Q: What does r2SCAN meta-GGA give for trigonal C2 K2 Pt1 (P-3m1) (+3% uniaxial strain along [11-20])?
A: The volume is 24.1 Å³/atom.

Q: What does DFT (PBE) give for MgAgP (Pnma) (+1.5% biaxial strain in the (001) plane)?
A: The volume is 18.0 Å³/atom.

Task: estimate the DFT (PBE) result for trigonal Hg4 Mg2 S5 Se1 (P3m1).
Answer: volume 26.3 Å³/atom

Task: estimate the PBE+D3(BJ) result for monoclinic Br3 I3 Sn2 (Pm).
Answer: volume 36.6 Å³/atom

Task: estimate the DFT-LDA result for rhombohedral Al1 C5 Ta3 Zr1 (R3m) (-2.25% uniaxial strain along [0001], other dimensions held) (remark: doubtful).
Answer: energy relative to the unstrained cell 9.528 meV/atom

Task: estimate the r2SCAN meta-GGA result for orthorhombic Co1 Ni3 Si8 (Pmmm) (+3.38% shear strain between [001] and [100]).
Answer: density of states within about 0.4 eV of the Fermi level 0.152 states/eV per atom

Q: What does HSE06@PBE give for tetragonal K1 La1 O6 Zr2 (I-42m) (-2.4% biaxial strain in the (001) plane) (remark: doubtful: the pseudopotential, basis or grid may have caused an error)?
A: The computed band gap is 5.90 eV.

Q: What does PBE+D3(BJ) give for trigonal Al1 B5 N5 P1 (P3m1)?
A: The density of states within about 0.4 eV of the Fermi level is 0.279 states/eV per atom.